{"formula": "LaIrPdSi2", "sg": "I-4m2", "xc": "r²SCAN", "ε″ (interband, 0.5 eV)": 69, "ε″ (interband, 0.75 eV)": 48, "ε″ (interband, 1 eV)": 29, "ε″ (interband, 1.25 eV)": 22, "ε″ (interband, 1.5 eV)": 16, "ε″ (interband, 2 eV)": 15}
{"formula": "Ir3Cu", "sg": "C2/m", "xc": "r²SCAN", "ε″ (interband, 3 eV)": 18, "ε″ (interband, 5 eV)": 6.9}
{"formula": "Rh2Cu", "sg": "P-3m1", "xc": "r²SCAN", "ε″ (interband, 3 eV)": 15, "ε″ (interband, 5 eV)": 4.3}
{"formula": "Ge5Te6", "sg": "R-3m", "xc": "r2SCAN+rVV10", "ε″ (interband, 0.5 eV)": 39, "ε″ (interband, 0.75 eV)": 13, "ε″ (interband, 1 eV)": 9.8, "ε″ (interband, 1.25 eV)": 16, "ε″ (interband, 1.5 eV)": 27, "ε″ (interband, 2 eV)": 45}
{"formula": "Ni4ZnAl3", "sg": "P4/mmm", "xc": "r²SCAN", "ε″ (interband, 0.5 eV)": 55, "ε″ (interband, 0.75 eV)": 15, "ε″ (interband, 1 eV)": 7.8, "ε″ (interband, 1.25 eV)": 7.6, "ε″ (interband, 1.5 eV)": 7.6, "ε″ (interband, 2 eV)": 8.0}
{"formula": "Ba2Pd6GaGe", "sg": "C2/m", "xc": "r²SCAN", "ε″ (interband, 0.5 eV)": 39, "ε″ (interband, 0.75 eV)": 31, "ε″ (interband, 1 eV)": 18, "ε″ (interband, 1.25 eV)": 18, "ε″ (interband, 1.5 eV)": 17, "ε″ (interband, 2 eV)": 17}
{"formula": "Ir3PtCu2B3", "sg": "Amm2", "xc": "r²SCAN", "ε″ (interband, 3 eV)": 14, "ε″ (interband, 5 eV)": 9.6}
{"formula": "HoPdAs", "sg": "Pnma", "xc": "r²SCAN", "ε″ (interband, 0.5 eV)": 7.5, "ε″ (interband, 0.75 eV)": 6.1, "ε″ (interband, 1 eV)": 13, "ε″ (interband, 1.25 eV)": 12, "ε″ (interband, 1.5 eV)": 13, "ε″ (interband, 2 eV)": 18}
{"formula": "YRhAgAu", "sg": "Pmmm", "xc": "r²SCAN", "ε″ (interband, 3 eV)": 18, "ε″ (interband, 5 eV)": 4.7}
{"formula": "BaSrRh2N2", "sg": "P-4m2", "xc": "r²SCAN", "ε″ (interband, 0.5 eV)": 24, "ε″ (interband, 0.75 eV)": 11, "ε″ (interband, 1 eV)": 7.0, "ε″ (interband, 1.25 eV)": 6.2, "ε″ (interband, 1.5 eV)": 6.4, "ε″ (interband, 2 eV)": 4.0}
{"formula": "Y8C3O", "sg": "R-3m", "xc": "r2SCAN+rVV10", "ε″ (interband, 0.5 eV)": 26, "ε″ (interband, 0.75 eV)": 10, "ε″ (interband, 1 eV)": 15, "ε″ (interband, 1.25 eV)": 17, "ε″ (interband, 1.5 eV)": 12, "ε″ (interband, 2 eV)": 7.8}
{"formula": "Co2TiIn", "sg": "P4/mmm", "xc": "r²SCAN", "ε″ (interband, 0.5 eV)": 19, "ε″ (interband, 0.75 eV)": 6.9, "ε″ (interband, 1 eV)": 9.4, "ε″ (interband, 1.25 eV)": 20, "ε″ (interband, 1.5 eV)": 17, "ε″ (interband, 2 eV)": 27}
{"formula": "Y6As3PSe2", "sg": "C2/m", "xc": "r²SCAN", "ε″ (interband, 3 eV)": 8.2, "ε″ (interband, 5 eV)": 8.8}
{"formula": "ScMg2Pd5", "sg": "I4/mmm", "xc": "r²SCAN", "ε″ (interband, 0.5 eV)": 83, "ε″ (interband, 0.75 eV)": 45, "ε″ (interband, 1 eV)": 18, "ε″ (interband, 1.25 eV)": 18, "ε″ (interband, 1.5 eV)": 22, "ε″ (interband, 2 eV)": 21}
{"formula": "Zn5Ga2", "sg": "I4/mmm", "xc": "r²SCAN", "ε″ (interband, 0.5 eV)": 181, "ε″ (interband, 0.75 eV)": 121, "ε″ (interband, 1 eV)": 58, "ε″ (interband, 1.25 eV)": 32, "ε″ (interband, 1.5 eV)": 26, "ε″ (interband, 2 eV)": 21}
{"formula": "Ag4PoSe", "sg": "Amm2", "xc": "r²SCAN", "ε″ (interband, 0.5 eV)": 7.3, "ε″ (interband, 0.75 eV)": 7.7, "ε″ (interband, 1 eV)": 11, "ε″ (interband, 1.25 eV)": 12, "ε″ (interband, 1.5 eV)": 10, "ε″ (interband, 2 eV)": 8.0}
{"formula": "LuU4O4S5", "sg": "I4/mmm", "xc": "r²SCAN", "ε″ (interband, 0.5 eV)": 4.9, "ε″ (interband, 0.75 eV)": 5.4, "ε″ (interband, 1 eV)": 3.4, "ε″ (interband, 1.25 eV)": 2.4, "ε″ (interband, 1.5 eV)": 2.1, "ε″ (interband, 2 eV)": 0.73}
{"formula": "ScW6Mo5", "sg": "Immm", "xc": "r²SCAN", "ε″ (interband, 0.5 eV)": 94, "ε″ (interband, 0.75 eV)": 49, "ε″ (interband, 1 eV)": 42, "ε″ (interband, 1.25 eV)": 37, "ε″ (interband, 1.5 eV)": 33, "ε″ (interband, 2 eV)": 26}
{"formula": "Sb2Se", "sg": "Cmm2", "xc": "r2SCAN+rVV10", "ε″ (interband, 0.5 eV)": 92, "ε″ (interband, 0.75 eV)": 56, "ε″ (interband, 1 eV)": 37, "ε″ (interband, 1.25 eV)": 26, "ε″ (interband, 1.5 eV)": 22, "ε″ (interband, 2 eV)": 26}
{"formula": "WCoB", "sg": "Pnma", "xc": "r²SCAN", "ε″ (interband, 0.5 eV)": 56, "ε″ (interband, 0.75 eV)": 49, "ε″ (interband, 1 eV)": 49, "ε″ (interband, 1.25 eV)": 45, "ε″ (interband, 1.5 eV)": 44, "ε″ (interband, 2 eV)": 32}
{"formula": "Na2PdPb", "sg": "C2/m", "xc": "r²SCAN", "ε″ (interband, 3 eV)": 7.2, "ε″ (interband, 5 eV)": 3.4}
{"formula": "TaNbMo2B4", "sg": "Amm2", "xc": "r²SCAN", "ε″ (interband, 3 eV)": 15, "ε″ (interband, 5 eV)": 16}
{"formula": "MgZrAu", "sg": "P-62m", "xc": "r²SCAN", "ε″ (interband, 3 eV)": 11, "ε″ (interband, 5 eV)": 5.4}
{"formula": "ZrTaZn6", "sg": "P4/mmm", "xc": "r²SCAN", "ε″ (interband, 3 eV)": 12, "ε″ (interband, 5 eV)": 13}
{"formula": "Mg2Ag3", "sg": "C2/m", "xc": "r²SCAN", "ε″ (interband, 0.5 eV)": 42, "ε″ (interband, 0.75 eV)": 52, "ε″ (interband, 1 eV)": 25, "ε″ (interband, 1.25 eV)": 11, "ε″ (interband, 1.5 eV)": 5.9, "ε″ (interband, 2 eV)": 7.7}
{"formula": "Ti2Co3Si", "sg": "P63/mmc", "xc": "r²SCAN", "ε″ (interband, 3 eV)": 19, "ε″ (interband, 5 eV)": 8.9}
{"formula": "Mg5Zn4", "sg": "C2/m", "xc": "r²SCAN", "ε″ (interband, 0.5 eV)": 127, "ε″ (interband, 0.75 eV)": 70, "ε″ (interband, 1 eV)": 45, "ε″ (interband, 1.25 eV)": 34, "ε″ (interband, 1.5 eV)": 32, "ε″ (interband, 2 eV)": 22}
{"formula": "SnNbSe2", "sg": "P-6m2", "xc": "r²SCAN", "ε″ (interband, 0.5 eV)": 25, "ε″ (interband, 0.75 eV)": 11, "ε″ (interband, 1 eV)": 13, "ε″ (interband, 1.25 eV)": 8.6, "ε″ (interband, 1.5 eV)": 12, "ε″ (interband, 2 eV)": 11}
{"formula": "Y3Ru2Sn", "sg": "P4/mmm", "xc": "r²SCAN", "ε″ (interband, 0.5 eV)": 13, "ε″ (interband, 0.75 eV)": 16, "ε″ (interband, 1 eV)": 35, "ε″ (interband, 1.25 eV)": 42, "ε″ (interband, 1.5 eV)": 24, "ε″ (interband, 2 eV)": 16}
{"formula": "Sc6NiCu5", "sg": "Cmmm", "xc": "r²SCAN", "ε″ (interband, 0.5 eV)": 81, "ε″ (interband, 0.75 eV)": 27, "ε″ (interband, 1 eV)": 11, "ε″ (interband, 1.25 eV)": 6.2, "ε″ (interband, 1.5 eV)": 5.8, "ε″ (interband, 2 eV)": 6.4}
{"formula": "Cu4Au5In", "sg": "P4/mmm", "xc": "r²SCAN", "ε″ (interband, 3 eV)": 7.9, "ε″ (interband, 5 eV)": 4.7}
{"formula": "YCoGe3", "sg": "Cmmm", "xc": "r²SCAN", "ε″ (interband, 3 eV)": 15, "ε″ (interband, 5 eV)": 12}